ZrMnGe2 [Pbam] (no spin) was studied in DFT-r2SCAN, where its calculated electronic band gap equals 0.00 eV. Within DFT-r2SCAN, the (110) ScZrAu4 surface [P4/mmm] is found to have a work function φ of 4.36 eV.